| Crystal | Space group | Functional | Volume [Å³/atom] |
|---|---|---|---|
| AuInTe₂ | P3m1 | AM05 | 33.2 |